DFT results

We ran HSE06 on Fe2IrZn in Cmmm (spins 120° spiral) and found that its net spin moment is 0.00 μ_B/atom.
We ran PBEsol on CrAu7 in P4/mmm and found that its net spin moment is 0.54 μ_B/atom.